Simulation summary

| formula | space group | case | functional | remark | result |
|---|---|---|---|---|---|
| Ti2AlC | P63/mmc | Ag on Al's site | r2SCAN | - | QTAIM atomic charge q(Ag) -1.33 e; magnetic moment on the Ag atom 0.0 Bohr magnetons; V<sub>rel</sub> 2.4 Å³; d<sub>min</sub>(Ag-Ti) 2.90 Å; d<sub>min</sub>(Ag-Al) 3.02 Å |
| formation of MoO<sub>2</sub>Cl<sub>2</sub>* and NH* from MoO<sub>2</sub>(NH)Cl<sub>2</sub>* on the Mo/N-terminated (001) facet of β-phase Mo<sub>2</sub>N | - | - | harmonic transition-state theory on r²SCAN+rVV10//rev-vdW-DF2 | the same calculation in rev-vdW-DF2 missed its lab check on barriers | log10(k<sub>f</sub>/s⁻¹) at 200 °C -1.8; log10(k<sub>f</sub>/s⁻¹) at 300 °C 0.8; log10(k<sub>f</sub>/s⁻¹) at 400 °C 2.6; log10 of the reverse reaction rate per site in s⁻¹ at unit coverages and 300 °C -11.1 |